Simulation summary

Formula & System & Functional & Remark & Result \\
\hline
free-standing InSe monolayer with an S adatom & - & rev-vdW-DF2 & - & ground-state charge for electron chemical potential at midgap 0.00 e \\
silicon-rich hydrogenated amorphous silicon nitride (SiN:H) with 13% H (modelled as Si52N56H16) & reaction Si-H + HCl → Si-Cl + H2 of one molecule with one Si-H bond, at one 1.48 Å bond picked for a low transition state, with the attacked Si bonded to 1 H and 3 N, and the leaving H to 1 Si & r2SCAN+rVV10 & the glass is a bond-switching model & ZPE correction to the energy of the reactant complex (relative to the isolated molecule and pristine glass) 0.05 eV; change in zero-point energy from the isolated gas molecule and empty glass to the transition state 0.02 eV; ΔZPE of reaction (free gas + empty glass → reacted glass + gas-phase by-product) -0.11 eV \\
am-HfO2 with a surface OH concentration of 6.7 per nm² & surface Hf atom (bonded to 6 O, and to Se of the adsorbate; 3.3 Å below the adsorbate-free surface's top heavy atom) beside intact adsorbed H2Se, surface concentration Γ = 0.84 nm⁻² & r2SCAN ΔSCF on r2SCAN+rVV10 geometries & its lab check passed, but had no case like this; one small patch, and a learned potential made the glass; less sure for a transition metal in a compound & ΔBE(Hf 4f7/2) vs. the substrate peak 0.23 eV; initial-state contribution to the Hf 4f7/2 core-level shift relative to the substrate peak 0.18 eV; ΔBE_final(Hf 4f7/2) vs. substrate peak 0.05 eV \\
amorphous In-Ga-Zn oxide (In:Ga:Zn = 1:3:6) & O atom (bonded to 1 Ga and 2 Zn; 3.37 Å from the defect) at an O vacancy holding one H (charge +1; as H on metal; the missing O was bonded to 1 Ga and 3 Zn; nearest metals Ga at 1.7 Å, Zn at 2.0 Å, Zn at 2.1 Å, Zn at 2.6 Å and Zn at 3.4 Å) & HSE06 on r2SCAN geometries & such values missed their lab check; a learned potential made the glass; the sign means little, as η is near 1 & ¹⁷O quadrupole coupling constant (C_Q) -5.34 MHz \\